Simulation summary

Compound; Symmetry; Functional; States at the Fermi level [per eV per atom]
HfV2Pd9; I4/mmm; r2SCAN; 0.35
hexagonal CaScMg₆; P-6m2; r2SCAN; 0.71